[DFT (r2SCAN)] Ti5Cr (Cmmm), (100) surface, 4.5 Å film: mean distance to the closest neighbouring atom = 2.477 Å, film thickness (nucleus to nucleus) = 2.904 Å, separation of the closest pair of atoms = 2.301 Å